surface reaction CH$_{3}$OH(ads) + F(ads) → CH$_{3}$O(ads) + HF(ads) on Ru(0001) | r2SCAN+rVV10//rev-vdW-DF2 (remark: not checked against measurements) | reaction energy (each species adsorbed separately): 0.18 eV
reaction MoCp2* + H* → Mo(Cp)* + CpH* on Mo(111) | rev-vdW-DF2 (remark: this method puts whole depositions too far uphill) | reaction energy (each species adsorbed separately): 0.02 eV